Computed values

Crystal & Space group & System & Functional & Remark & Result \\
\hline
Ta$_{72}$C$_{18}$N$_{10}$ as a non-crystalline solid & - & quenched from the melt & PBEsol & a learned potential made the glass & DOS(E$_F$) 0.53 states/(eV atom) \\
hafnium disilicide (HfSi$_2$) & Cmcm, #63 & freestanding 1.3-nm-diameter nanowire oriented along the [001] direction, 30 atoms/cell, cell formula Hf$_{10}$Si$_{20}$ & PBEsol + non-self-consistent spin-orbit coupling on rescaled r2SCAN geometries & - & Fermi-level DOS per atom 0.400 states/(eV atom) \\
rhodium (Rh) & Fm$\bar{3}$m, #225 & randomly distributed W_Rh substitutional defects, defect-to-lattice-site ratio 2.9:100 & PBEsol & - & Fermi-level DOS per atom 1.2 states/(eV atom) \\
Nb$_3$Al as a non-crystalline solid & - & quenched from the melt & PBEsol & not fully relaxed; a learned potential made the glass & DOS(E$_F$) 0.86 states/(eV atom); energy above the Pm-3n crystal 0.201 eV/atom \\
Ti$_{36}$Si$_{24}$N$_{40}$ as a non-crystalline solid & - & quenched from the melt & PBEsol & not fully relaxed; a learned potential made the glass & DOS(E$_F$) 0.45 states/(eV atom) \\
nickel monosilicide (NiSi) & Pnma, #62 & randomly distributed W_Ni substitutional defects, 12.0 defects per 100 lattice sites, i.e. 24% of the Ni sublattice & LDA on PBEsol geometries & a cell changed shape, which a film might not allow & Fermi-level DOS per atom 0.39 states/(eV atom) \\
Cu2Al3 & P-3m1 & free-standing 1.16 nm diameter [2-1-10] nanowire, 30 atoms per repeat, as Al18Cu12 & RPBE on rescaled r2SCAN geometries & functionals differ widely on its moments & Fermi-level DOS per atom 0.412 states/(eV atom) \\
Ru & P63/mmc & randomly placed Zn atoms on Ru sites, 6.2 per 100 lattice sites & PBEsol & - & Fermi-level DOS per atom 0.82 states/(eV atom) \\
aluminum (Al) & Fm$\bar{3}$m, #225 & randomly distributed Ge_Al substitutional defects, defect-to-lattice-site ratio 12.0:100 & PBEsol & - & Fermi-level DOS per atom 0.41 states/(eV atom) \\
rhodium silicide (RhSi) & Pnma, #62 & freestanding 0.79-nm-diameter nanowire oriented along the [100] direction, 20 atoms/cell, cell formula Rh$_{10}$Si$_{10}$ & RPBE on rescaled r2SCAN geometries & partly reconstructed from the ideal cut & Fermi-level density of states D(E$_F$) after broadening (E$_F$ lying in the energy gap) 0.127 states/(eV atom) \\
CuAl2 & I4/mcm & randomly placed interstitial B atoms, 11.9 per 100 lattice sites & PBEsol & the interstitials may not be on their most stable site & Fermi-level DOS per atom 0.28 states/(eV atom) \\
niobium (Nb) & Im$\bar{3}$m, #229 & freestanding 0.46-nm-diameter nanowire oriented along the [100] direction, 3 atoms per unit cell & PBEsol on rescaled r2SCAN geometries & functionals differ widely on its moments & Fermi-level DOS per atom 1.29 states/(eV atom) \\
zirconium trialuminide (Al$_3$Zr) & I4/mmm, #139 & unsupported (001) film with a thickness of 5.38 nm, made, D0_23 structure, 37-layer slab, both surfaces Al-terminated, cut plane 2.14 Å above the next mixed Al/Zr layer & PBEsol + non-self-consistent spin-orbit coupling on rescaled r2SCAN geometries & - & Fermi-level DOS per atom 0.319 states/(eV atom) \\
hafnium nitride (HfN) & Fm$\bar{3}$m, #225 & unsupported (100) film with a thickness of 1.35 nm, made, 6-atomic-layer-thick film & RPBE on rescaled r2SCAN geometries & - & Fermi-level DOS per atom 0.268 states/(eV atom) \\
titanium nitride (TiN) & Fm$\bar{3}$m, #225 & freestanding 0.63-nm-diameter nanowire oriented along the [111] direction, 24 atoms/cell, cell formula Ti$_{12}$N$_{12}$ & RPBE on rescaled r2SCAN geometries & - & Fermi-level DOS per atom 0.348 states/(eV atom) \\
CoAl & Pm-3m & randomly placed interstitial O atoms, 11.8 per 100 lattice sites, begun with parallel moments & r2SCAN on PBEsol geometries & the interstitials may not be on their most stable site; not fully relaxed; this functional tends to overestimate metals' moments & Fermi-level DOS per atom 0.30 states/(eV atom) \\